Simulation summary

| formula | case | theory | remark | result |
|---|---|---|---|---|
| gaseous RuI3 | name: ruthenium triiodide | ωB97M-V//ωB97X-D3(BJ) | not checked against measurements; probably a little low, as the bonds to iodine come out too short | vertical electron affinity 3.29 eV; anion vertical detachment energy 4.27 eV |
| gaseous IrS2 | name: iridium disulfide | ωB97M-V//ωB97X-D3(BJ) | not checked against measurements; spin-contaminated; lacks the spin-orbit correction | vertical electron affinity 2.84 eV |
| gaseous Si(SiH3)Cl | name: chloro(silyl)silicon | B2GP-PLYP-D3(BJ)//ωB97X-D3(BJ) | not checked against measurements | vertical electron affinity 1.39 eV; adiabatic electron affinity 1.62 eV; anion vertical detachment energy 1.81 eV |
| gaseous GeBr2I2 | name: dibromodiiodogermane | ωB97M-V//ωB97X-D3(BJ) | not checked against measurements; probably a little low, as the bonds to iodine come out too short | vertical electron affinity 1.55 eV; anion vertical detachment energy 3.30 eV |
| gaseous V(SH) | name: (sulfanyl)vanadium | ωB97M-V//ωB97X-D3(BJ) | not checked against measurements; not a one-electron transition, so may not be a spectrum's first strong band | vertical electron affinity 0.96 eV; anion vertical detachment energy 1.08 eV |
| gaseous MnI(CO)5 | name: pentacarbonyliodomanganese | B2GP-PLYP-D3(BJ)//ωB97X-D3(BJ) | not checked against measurements; the double hybrid and the other functionals disagree; spin-contaminated; probably a little low, as the bonds to iodine come out too short | vertical electron affinity -0.26 eV |
| gaseous GeClI2 | name: chlorodiiodogermyl radical | ωB97M-V//ωB97X-D3(BJ) | not checked against measurements; probably a little low, as the bonds to iodine come out too short | vertical electron affinity 2.98 eV; anion vertical detachment energy 4.15 eV |
| gaseous Ir(C2H4)2 | name: bis(ethylene)iridium | PBE0-D3(BJ)//ωB97X-D3(BJ) | not checked against measurements; includes a large, rough spin-orbit shift | vertical electron affinity 0.70 eV |
| gaseous Ni(CO)2(PF3) | name: dicarbonyl(trifluorophosphine)nickel | ωB97M-V//ωB97X-D3(BJ) | not checked against measurements | vertical electron affinity 0.90 eV; adiabatic electron affinity 1.17 eV; anion vertical detachment energy 1.40 eV |
| gaseous TiI2 | name: titanium diiodide | ωB97M-V//ωB97X-D3(BJ) | not checked against measurements; probably a little low, as the bonds to iodine come out too short | vertical electron affinity 1.46 eV |
| gaseous FeCp(OH) | name: (cyclopentadienyl)(hydroxo)iron | B2GP-PLYP-D3(BJ)//ωB97X-D3(BJ) | not checked against measurements; spin-contaminated; an electronic state is unsure | vertical electron affinity -0.06 eV; adiabatic electron affinity 0.22 eV; anion vertical detachment energy 0.34 eV |
| gaseous ReO2 | name: rhenium dioxide | r2SCAN-D4//ωB97X-D3(BJ) | not checked against measurements | vertical electron affinity 2.26 eV; adiabatic electron affinity 2.28 eV; anion vertical detachment energy 2.32 eV |
| gaseous CoF(CO)2 | name: dicarbonylfluorocobalt | PBE0-D3(BJ)//ωB97X-D3(BJ) | not checked against measurements; the double hybrid and the other functionals disagree | vertical electron affinity 1.30 eV |
| gaseous SiFCl | name: chlorofluorosilylene | CCSD(T)//ωB97X-D3(BJ) | not checked against measurements | vertical electron affinity 0.51 eV; anion vertical detachment energy 0.98 eV |
| gaseous H2CS | name: thioformaldehyde | ωB97M-V//ωB97X-D3(BJ) | not checked against measurements | vertical electron affinity 0.26 eV; adiabatic electron affinity 0.52 eV; anion vertical detachment energy 0.66 eV |
| gaseous YI3 | name: yttrium triiodide | PBE0-D3(BJ)//ωB97X-D3(BJ) | not checked against measurements; probably a little low, as the bonds to iodine come out too short | vertical electron affinity 1.67 eV; anion vertical detachment energy 1.87 eV |